Calculated properties

crystal, space group, system, theory, remark, result
SnSi2Ge3, Imm2, -, LDA, -, hole effective mass mh* harmonically averaged over directions 0.081 mₑ
SnSb2S2Te2, R-3m, "silver substituting for tin, 25% Ag substitution", PBEsol, -, average DOS within approximately ±0.4 eV of the Fermi level 0.302 states/eV per atom
Mo4S3Se3Te2, Pm, "neutral selenium monovacancy (site 2 of 3), 24-atom cell, μi = μi(pure element)", LDA, doubtful: it includes the strain energy of another functional's geometry, energy of formation 3.26 eV
(11-20)-oriented CdZnO2 surface, P3m1, film 10.1 angstroms in thickness, PBEsol, -, ionization energy 5.78 eV
GeSi2O6, C2, "bismuth substituting for germanium, 1 out of 4", PBE, -, unit-cell edge length a 9.077 angstrom; lattice parameter b 4.975 angstrom; unit-cell edge length c 5.640 angstrom; average distance from the dopant site to its 4 nearest neighbors 2.108 angstrom; per-atom volume change ΔV/V0 3.804 %
GeSb2STe3, R3m, "freestanding sheet, layer count 2", LDA, -, cleavage energy 0.46 J/m²
Fe2SeTe, P4/nmm, "freestanding sheet, layer count 2", PBE+D3(BJ), -, average nearest-neighbor distance 2.439 angstrom; vertical height h between the lowest and highest atoms 9.643 angstrom; mean interlayer distance 6.298 angstrom
LaIrGe3, I4mm, "antimony substituting for germanium (5-fold site), 1 out of 15", r²SCAN, -, substitution energy 0.38 eV
InGa3N4, P-43m, -, GFN1-xTB (tight binding), -, ΔE_mix vs. F-43m InN and F-43m GaN -50.89 meV per atom
Hf2Zr3TaN6, P3m1, -, PBEsol, doubtful: it includes the strain energy of another functional's geometry, E_form -1.81 eV atom⁻¹
Na4Pd3AuPb4, C222, -, PBEsol, -, average DOS within approximately ±0.4 eV of the Fermi level 0.359 states/eV per atom; ΔE_mix vs. Fmmm NaAuPb and Fmmm NaPdPb -5.565 meV per atom
MgCdSSe, P3m1, -, r²SCAN, -, V/N 25.8 Å³ per atom
(11-20)-oriented Ga2AlAsSb2 surface, P3m1, film 6.4 angstroms in thickness, r²SCAN, -, average nearest-neighbor distance 2.551 angstrom; geometric slab thickness excluding atomic radii 4.917 angstrom; shortest interatomic distance d_min 2.424 angstrom
Ge3Si2C, P3m1, "aluminum substituting for silicon (next to 4 Ge), 1 out of 8", PET-OMat-S (machine-learned potential), -, substitution energy 0.41 eV
CdHgSeTe, P3m1, -, PBE0+D4, -, calculated electronic band gap 0.71 eV
strontium copper tellurate, I4/m, "nitrogen substituting for oxygen (5-fold site), 16.7% N substitution", HSEsol, doubtful, calculated max. energy gap near EF 1.589 eV